amorphous oxide with a metal composition of In:Ga:Zn = 1:4:1, Ga atom (bonded to 4 O at 1.81 to 1.92 Å), defect-free, quenched sample 6 by LAK on r2SCAN geometries (remark: such values missed their lab check; a learned potential made the glass; the sign means little, as η is near 1) => quadrupole coupling C_Q of ⁷¹Ga -17.1 MHz
amorphous Ga-Zn oxide (Ga:Zn = 5:1), Ga atom (with a share of the trapped electrons; neighbours O at 1.90, 1.90 and 1.95 Å; nearest metal Ga at 2.56 Å; 1.46 Å from the defect) at an O vacancy with one H 2.9 Å away (charge -1; as H on metal; the missing O was bonded to 3 Ga; the metals nearest to the vacant site are Ga at 1.5 Å, Ga at 1.6 Å, Ga at 2.1 Å, Ga at 3.1 Å and Ga at 3.5 Å) by HSE06 on r2SCAN geometries (remark: such values missed their lab check; a learned potential made the glass; metals trap two of the electrons) => quadrupole coupling C_Q of ⁷¹Ga -15.1 MHz, field-gradient asymmetry η 0.73
amorphous indium-gallium oxide (1:5 In:Ga), Ga atom (bonded to 4 O at 1.83 to 1.86 Å), defect-free, quenched sample 5 by LAK on r2SCAN geometries (remark: such values missed their lab check; a learned potential made the glass) => quadrupole coupling C_Q of ⁷¹Ga 11.2 MHz
amorphous gallium-zinc oxide (2:1 Ga:Zn), Ga atom (bonded to 4 O; 3.06 Å from the defect) at interstitial H (charge -1; as a hydroxyl; nearest metals Zn at 2.2 Å, Zn at 2.5 Å, Ga at 2.5 Å, Ga at 2.7 Å and Ga at 2.7 Å) by HSE06 on r2SCAN geometries (remark: such values missed their lab check; a learned potential made the glass; the structure isn't a minimum in HSE06; metals trap two of the electrons; includes a lasting rearrangement of the glass) => quadrupole coupling C_Q of ⁷¹Ga 16.3 MHz
amorphous indium-gallium oxide (1:2 In:Ga), Ga atom (bonded to 4 O; 3.22 Å from the defect) at an O vacancy (charge +2; the missing O was bonded to 3 Ga; nearest metals Ga at 2.2 Å, Ga at 2.6 Å, Ga at 2.6 Å, Ga at 3.1 Å and Ga at 3.2 Å) by LAK on r2SCAN geometries (remark: such values missed their lab check; a learned potential made the glass; includes a lasting rearrangement of the glass) => quadrupole coupling C_Q of ⁷¹Ga 21.5 MHz
Ga$_2$O$_3$ in the amorphous state, Ga atom (with a share of the trapped electrons; neighbours O at 1.90, 1.93 and 1.96 Å; nearest metal Ga at 2.43 Å; 1.86 Å from the defect) at an O vacancy holding one H (charge -1; as H on metal; the missing O was bonded to 3 Ga; nearest metals Ga at 1.9 Å, Ga at 1.9 Å, Ga at 2.0 Å, Ga at 2.6 Å and Ga at 3.2 Å) by HSE06 on r2SCAN geometries (remark: such values missed their lab check; a learned potential made the glass; metals trap two of the electrons) => quadrupole coupling C_Q of ⁷¹Ga -33.8 MHz, field-gradient asymmetry η 0.36